DFT results

According to rev-vdW-DF2, the sublimation 1/2 Al2(C7H17N2O)2(Me)4(s) → AlC9H23N2O(g) (C7H17N2O has SMILES CN(C)CC([O-])CN(C)C) (molecular crystal, space group P-1, 1 formula unit per primitive cell, hypothetical packing copied from the In analogue, an ordered model of a disordered crystal) (remark: this method missed its lab check on differences between like compounds) has a zero-point contribution to ΔH$_{sub}$ of -5.4 kJ mol⁻¹.
At the rev-vdW-DF2 level, solid Fe(C6H8P)(C5H5) (C6H8P has SMILES PCc1cc[cH-]c1) (molecular crystal, space group P21/c, 4 formula units per primitive cell) (remark: this method missed its lab check on differences between like compounds) shows a zero-point contribution to ΔH$_{sub}$ of -2.6 kJ mol⁻¹.
According to rev-vdW-DF2, solid Li2(diglyme)(hfac)2(H2O) (molecular crystal, space group P-1, 2 formula units per primitive cell, an ordered model of a disordered crystal) (remark: this method missed its lab check on differences between like compounds) has a zero-point contribution to ΔH$_{sub}$ of -8.7 kJ mol⁻¹.
At the rev-vdW-DF2 level, the sublimation 1/2 Mg2(thd)2(dmamp)2(s) → MgC17H33NO3(g) (molecular crystal, space group P-1, 1 formula unit per primitive cell) (remark: this method missed its lab check on differences between like compounds) shows a zero-point contribution to ΔH$_{sub}$ of -4.1 kJ mol⁻¹.